r²SCAN+SOC predicts that Tl$_4$InBr$_5$(110) (I4/m, #87) (7.3 Å thin film) (remark: doubtful: it includes the strain energy of another functional's geometry) has a surface energy σ of 0.12 J/m2.

MACE-MPA-0 (machine-learned potential) gives the (010) surface of Hf2NiP (P21/m) (5.3 Å film) a surface energy σ of 1.96 J/m2.

r²SCAN+rVV10 gives VSnS$_4$(110) (Imma, #74) (7.4 Å thin film) (remark: doubtful: it includes the strain energy of another functional's geometry) a surface energy σ of 0.38 J/m2.

HSE06 hybrid DFT gives RbKZn$_2$P$_2$(11$\bar{2}$0) (P$\bar{3}$m1, #164) (6.1 Å thin film) a surface energy σ of 0.51 J/m2.

HSE06 hybrid DFT gives Sr$_3$Bi$_2$(11$\bar{2}$0) (P$\bar{3}$m1, #164) (8.4 Å thin film) a surface energy σ of 0.51 J/m2.

r2SCAN meta-GGA gives the (11-20) surface of Ni2CuAl5 (R3m) (4.2 Å film) a surface energy σ of 1.47 J/m2.

DFT (PBEsol) predicts that AuAsTe(100) (C2/m, #12) (11.9 Å thin film) has a surface energy σ of 0.28 J/m2.

DFT (PBEsol) predicts that Pd$_3$Zn$_2$Al$_2$(0001) (R$\bar{3}$m, #166) (13.6 Å thin film) has a surface energy σ of 1.29 J/m2.

DFT-LDA predicts that MgRh$_3$In$_2$(010) (Cmmm, #65) (6.7 Å thin film) (remark: doubtful: it includes the strain energy of another functional's geometry) has a surface energy σ of 1.81 J/m2.

r²SCAN+SOC predicts that MgPd$_2$(010) (Pnma, #62) (8.2 Å thin film) (remark: doubtful: it includes the strain energy of another functional's geometry) has a surface energy σ of 1.43 J/m2.

r2SCAN meta-GGA gives ScIrCoGa(110) (F$\bar{4}$3m, #216) (12.9 Å thin film) (remark: doubtful: the cells may be in different spin or electronic states, so their differences needn't come from the stated change) a surface energy σ of 1.93 J/m2.

SevenNet-0 (machine-learned potential) predicts that the (110) surface of ZrMnRh2 (Fm-3m) (8.9 Å film) has a surface energy σ of 1.44 J/m2.